DFT results

monoclinic ZnNaKSe₂ [C2/c, No. 15]
functional: DFT-LDA
calculated E_g^dir: 1.704 eV

triclinic Mo₁₃W₂ [P1̄, No. 2], (110) surface plane, 8.4 Å thick layer
functional: HSE06 hybrid DFT
remark: doubtful: a label or description may not fit the structure that was computed
near-Fermi-level density of states (DOS, window half-width ≈ 0.2 eV): 0.601 states/eV per atom

trigonal bismuth selenobromide (BiSeBr) [P3m1, No. 156], two-dimensional structure, layer number N = 1
functional: HSE06+D3
effective mass of electrons: 0.22 m₀

monoclinic GaY₄AsS₂ [P2/m, No. 10]
functional: HISS
near-Fermi-level density of states (DOS, window half-width ≈ 0.4 eV): 0.202 states/eV per atom